Calculations on a (100)-cut slab of Ru₄Ni₃ (film thickness ~8 Å, {221}-oriented with respect to the parent cubic axes) with PBEsol yield a lattice parameter along the a axis of 2.622 angstrom, a b of 7.627 angstrom, a mean nearest-neighbor separation of 2.466 angstrom and a vertical height h between the lowest and highest atoms of 7.622 angstrom.